Simulation summary

formula & case & theory & remark & result \\
\hline
InGaZnO4 (R3m) with Nb on 11.1% of the Zn sites (1.4×10²¹ cm⁻³) & crystal with Ga and Zn in separate layers, periodic array of neutral dopants, at the undoped r2SCAN lattice, no spin-orbit coupling & LAK on r²SCAN geometries & not checked against measurements; the mass is rough, as the band is strongly mixed & band velocity relative to the undoped band's (corrected for the array's band folding, at the Fermi surface) 0.91 \\
ZnO (space group P63mc) doped with 2.6×10²¹ cm⁻³ Ge (6.25% of the Zn sublattice) & periodic array of neutral dopants, at the undoped r2SCAN lattice, no spin-orbit coupling & LAK on r²SCAN geometries & not checked against measurements & band velocity relative to the undoped band's (corrected for the array's band folding, conduction band, at the level that one electron per dopant would reach) 0.86; spectral weight kept by the unfolded band (conduction band, at the level that one electron per dopant would reach) 62 %; share of the band on Ge (conduction band, at the level that one electron per dopant would reach) 8.8 %; share of the band on the replaced atom before doping (conduction band, at the level that one electron per dopant would reach) 2.7 % \\
InAs (F-43m) with a substitutional thallium concentration of 1.1×10²¹ cm⁻³ (6.25% of the indium sublattice) & periodic array of neutral dopants, at the undoped r2SCAN+rVV10 lattice, no spin-orbit coupling & HSE06 on r²SCAN geometries & not checked against measurements & band velocity relative to the undoped band's (corrected for the array's band folding, conduction band, at the level that one electron per dopant would reach) 0.99; spectral weight kept by the unfolded band (conduction band, at the level that one electron per dopant would reach) 92 %; share of the band on Tl (conduction band, at the level that one electron per dopant would reach) 8.3 %; share of the band on the replaced atom before doping (conduction band, at the level that one electron per dopant would reach) 3.3 % \\
Fd-3m germanium host with tellurium impurities at 3.12% occupancy of the Ge site (1.4×10²¹ cm⁻³) & periodic array of neutral dopants, at the undoped r2SCAN lattice, no spin-orbit coupling, conduction band edge taken at L & HSE06 on r²SCAN geometries & not checked against measurements & band velocity relative to the undoped band's (corrected for the array's band folding, at the Fermi surface) 1.02; spectral weight kept by the unfolded band (at the Fermi surface) 71 %; share of the band on Te (at the Fermi surface) 12 %; share of the band on the replaced atom before doping (at the Fermi surface) 3.1 % \\
GaN (P63mc) with O on 2.78% of the N sites (1.2×10²¹ cm⁻³) & periodic array of neutral dopants, at the undoped r2SCAN lattice, no spin-orbit coupling & HSE06 on r²SCAN geometries & not checked against measurements & band velocity relative to the undoped band's (corrected for the array's band folding, at the Fermi surface) 1.01; spectral weight kept by the unfolded band (at the Fermi surface) 85 %; share of the band on O (at the Fermi surface) 4.5 %; share of the band on the replaced atom before doping (at the Fermi surface) 1.8 % \\
InGaZnO4 (R3m) with Y on 25% of the Zn sites (3.1×10²¹ cm⁻³) & crystal with Ga and Zn in separate layers, periodic array of neutral dopants, at the undoped r2SCAN lattice, no spin-orbit coupling & HSE06 on r²SCAN geometries & not checked against measurements & band velocity relative to the undoped band's (corrected for the array's band folding, at the Fermi surface) 1.04; spectral weight kept by the unfolded band (at the Fermi surface) 93 %; share of the band on Y (at the Fermi surface) 2.8 %; share of the band on the replaced atom before doping (at the Fermi surface) 2.0 % \\
β-Ga2O3 (C2/m) with 5.56% Cl occupancy of the O sublattice (N_Cl = 3.2×10²¹ cm⁻³) & periodic array of neutral dopants, site beside 3 Ga (1 of them tetrahedral), at the undoped r2SCAN lattice, no spin-orbit coupling & LAK on r²SCAN geometries & not checked against measurements & band velocity relative to the undoped band's (corrected for the array's band folding, at the Fermi surface) 0.94; spectral weight kept by the unfolded band (at the Fermi surface) 86 %; share of the band on Cl (at the Fermi surface) 2.5 %; share of the band on the replaced atom before doping (at the Fermi surface) 3.2 % \\
4H-SiC:Ge (P63mc, [Ge] = 3.0×10²¹ cm⁻³, 6.25% of C sites) & periodic array of neutral dopants, site beside 4 Si (hexagonal), at the undoped r2SCAN lattice, site symmetry 3m, no spin-orbit coupling & LAK on r²SCAN geometries & not checked against measurements; another form is close in energy, and other methods may prefer it & band velocity relative to the undoped band's (corrected for the array's band folding, conduction band, at the level that one electron per dopant would reach) 0.97; spectral weight kept by the unfolded band (conduction band, at the level that one electron per dopant would reach) 77 %; share of the band on Ge (conduction band, at the level that one electron per dopant would reach) 5.3 %; share of the band on the replaced atom before doping (conduction band, at the level that one electron per dopant would reach) 1.4 % \\